DFT results

crystal  space group  method  remark  density of states within about 0.2 eV of the Fermi level [states/eV per atom]
Pd₂AuCuSn₄  P3̄m1, trigonal  r²SCAN  doubtful  0.355